Calculated properties

When Ni2Ba3Sb4 in C2/m is calculated with r2SCAN+rVV10, the C_abs/V of a small sphere in water (400–700 nm) is 17 μm²/μm³ and the C_abs/V of a small sphere in water (700–1350 nm) is 11 μm²/μm³.
When PtMoTi2 in Fm-3m is calculated with r2SCAN, the C_abs/V of a small sphere in water (400–700 nm) is 7.5 μm²/μm³ and the C_abs/V of a small sphere in water (700–1350 nm) is 2.9 μm²/μm³.
We ran r2SCAN on Ni9MnV2 in P4/mmm and found that its C_abs/V of a small sphere in water (400–700 nm) is 8.2 μm²/μm³ and its C_abs/V of a small sphere in water (700–1350 nm) is 2.4 μm²/μm³.
When RuNbGe in Pnma is calculated with r2SCAN, the C_abs/V of a small sphere in water (400–700 nm) is 11 μm²/μm³ and the C_abs/V of a small sphere in water (700–1350 nm) is 3.7 μm²/μm³.
When WN in Cm is calculated with r2SCAN, the C_abs/V of a small sphere in water (400–700 nm) is 7.5 μm²/μm³ and the C_abs/V of a small sphere in water (700–1350 nm) is 3.5 μm²/μm³.
When Sc4CSeS2 in P2/m is calculated with r2SCAN, the C_abs/V of a small sphere in water (400–700 nm) is 14 μm²/μm³ and the C_abs/V of a small sphere in water (700–1350 nm) is 15 μm²/μm³.
When Ni5SrGe3 in Cmcm is calculated with r2SCAN, the C_abs/V of a small sphere in water (400–700 nm) is 23 μm²/μm³ and the C_abs/V of a small sphere in water (700–1350 nm) is 5.0 μm²/μm³.
When YScIr2Ga4 in Amm2 is calculated with r2SCAN, the C_abs/V of a small sphere in water (400–700 nm) is 18 μm²/μm³ and the C_abs/V of a small sphere in water (700–1350 nm) is 5.9 μm²/μm³.
When Sc3Hf2Al3 in Immm is calculated with r2SCAN, the C_abs/V of a small sphere in water (400–700 nm) is 13 μm²/μm³ and the C_abs/V of a small sphere in water (700–1350 nm) is 3.9 μm²/μm³.
We ran r2SCAN on GaIr2Y3 in P4/mmm and found that its C_abs/V of a small sphere in water (400–700 nm) is 20 μm²/μm³ and its C_abs/V of a small sphere in water (700–1350 nm) is 5.0 μm²/μm³.
We ran r2SCAN on Sn2RhBa2 in C2/m and found that its C_abs/V of a small sphere in water (400–700 nm) is 22 μm²/μm³ and its C_abs/V of a small sphere in water (700–1350 nm) is 7.7 μm²/μm³.
We ran r2SCAN on ZnPt3Ba4 in Pmm2 and found that its C_abs/V of a small sphere in water (400–700 nm) is 17 μm²/μm³ and its C_abs/V of a small sphere in water (700–1350 nm) is 7.3 μm²/μm³.
When Ca2Ni4AlGe3 in P-4m2 is calculated with r2SCAN, the C_abs/V of a small sphere in water (400–700 nm) is 28 μm²/μm³ and the C_abs/V of a small sphere in water (700–1350 nm) is 5.9 μm²/μm³.
When Co2NdBaO5 in P4/mmm is calculated with r2SCAN+U, the C_abs/V of a small sphere in water (400–700 nm) is 6.4 μm²/μm³ and the C_abs/V of a small sphere in water (700–1350 nm) is 16 μm²/μm³.
We ran r2SCAN on Pd5Mg6Sb in Immm and found that its C_abs/V of a small sphere in water (400–700 nm) is 22 μm²/μm³ and its C_abs/V of a small sphere in water (700–1350 nm) is 4.4 μm²/μm³.
When Zr5SbAs2 in I4/mcm is calculated with r2SCAN, the C_abs/V of a small sphere in water (400–700 nm) is 17 μm²/μm³ and the C_abs/V of a small sphere in water (700–1350 nm) is 5.2 μm²/μm³.
When CuY2Ge3 in Fmmm is calculated with r2SCAN, the C_abs/V of a small sphere in water (400–700 nm) is 14 μm²/μm³ and the C_abs/V of a small sphere in water (700–1350 nm) is 3.9 μm²/μm³.
We ran r2SCAN on Au2MgCa in R-3m and found that its C_abs/V of a small sphere in water (400–700 nm) is 32 μm²/μm³ and its C_abs/V of a small sphere in water (700–1350 nm) is 5.4 μm²/μm³.
We ran r2SCAN+rVV10 on Sr2CaN in Immm and found that its C_abs/V of a small sphere in water (400–700 nm) is 22 μm²/μm³ and its C_abs/V of a small sphere in water (700–1350 nm) is 20 μm²/μm³.
When PtRhTiSc in F-43m is calculated with r2SCAN, the C_abs/V of a small sphere in water (400–700 nm) is 19 μm²/μm³ and the C_abs/V of a small sphere in water (700–1350 nm) is 5.9 μm²/μm³.
We ran r2SCAN+rVV10 on SnLa6P2Te3 in C2/m and found that its C_abs/V of a small sphere in water (400–700 nm) is 11 μm²/μm³ and its C_abs/V of a small sphere in water (700–1350 nm) is 10 μm²/μm³.
We ran r2SCAN on AgSmSi in P-62m and found that its C_abs/V of a small sphere in water (400–700 nm) is 11 μm²/μm³ and its C_abs/V of a small sphere in water (700–1350 nm) is 4.1 μm²/μm³.
When Ni6Ca2P5 in I4/mmm is calculated with r2SCAN, the C_abs/V of a small sphere in water (400–700 nm) is 20 μm²/μm³ and the C_abs/V of a small sphere in water (700–1350 nm) is 9.4 μm²/μm³.
We ran r2SCAN on IrNi3Ca2Si4 in P-4m2 and found that its C_abs/V of a small sphere in water (400–700 nm) is 23 μm²/μm³ and its C_abs/V of a small sphere in water (700–1350 nm) is 5.6 μm²/μm³.